DFT results

At the r2SCAN+rVV10 level, amorphous In52Si28W20 oxide (remark: a learned potential made the glass) shows a density of 5.604 g/cm3, a Young's modulus E of 71.3 GPa, an average cation coordination number of 5.03, a mean nearest-neighbour bond distance of 1.972 Å and a ΔE_f of -2.23 eV/atom.
At the r2SCAN level, amorphous Ge20Sb20S50Se10 (remark: a learned potential made the glass) shows a static k value of 12.8.
According to r2SCAN+rVV10, a-TiO2–HfO2–La2O3 (55.6 mol% TiO2, 33.3 mol% HfO2, 11.1 mol% La2O3) (remark: a learned potential made the glass) has a density of 6.166 g/cm3, a Young's modulus E of 120 GPa, an average cation coordination number of 6.30, a mean nearest-neighbour bond distance of 2.130 Å and a ΔE_f of -3.56 eV/atom.
At the r2SCAN+rVV10 level, a-Si0.38Y0.37B0.25O1.03N0.44 (remark: a learned potential made the glass) shows a density of 3.677 g/cm3, a Young's modulus E of 99.2 GPa, an average cation coordination number of 4.70, a mean nearest-neighbour bond distance of 1.989 Å and a ΔE_f of -2.63 eV/atom.
According to r2SCAN+rVV10, a-As18Te57Se13S12 (at.%) (remark: a learned potential made the glass) has a density of 5.119 g/cm3, a Young's modulus E of 19.6 GPa, a ⟨CN⟩ of 2.31, a mean nearest-neighbour bond distance of 2.629 Å and a ΔE_f of 0.0672 eV/atom.
At the r2SCAN with HSE06's shift level, a-Si0.95Y0.05O1.05N0.62 (remark: a learned potential made the glass) shows a calculated Tauc band gap of 5.13 eV and an optical constant n at 633 nm of 1.733.
At the r2SCAN with HSE06's shift level, a-Si0.6B0.4O0.94N0.57 (remark: a learned potential made the glass) shows a calculated Tauc band gap of 5.57 eV and an optical constant n at 633 nm of 1.651.
According to r2SCAN+rVV10, a-Si75C16N9 (ρ = 2.227 g/cm³) (remark: a learned potential made the glass) has a Young's modulus E of 118 GPa, a mean nearest-neighbour bond distance of 2.158 Å, a ΔE_f of 0.162 eV/atom and a P of -5.2 GPa.
According to r2SCAN, a-SiO2–MgO (70 mol% SiO2, 30 mol% MgO) (remark: a learned potential made the glass) has a formation energy E_f of -2.903 eV/atom.
According to r2SCAN with HSE06's shift, a-Ge12Sb28Se60 (at.%) (remark: a learned potential made the glass) has an optical constant n at 1550 nm of 3.101.
At the r2SCAN+rVV10 level, a-La2O3–TiO2–ZrO2 (53.8 mol% La2O3, 27.7 mol% TiO2, 18.5 mol% ZrO2) (remark: a learned potential made the glass) shows a density of 5.870 g/cm3, a Young's modulus E of 89.1 GPa, an average cation coordination number of 6.48, a mean nearest-neighbour bond distance of 2.364 Å and a ΔE_f of -3.67 eV/atom.
At the r2SCAN level, a-Si0.55Al0.28Y0.17O0.71N0.71 (remark: a learned potential made the glass) shows a static k value of 10.1.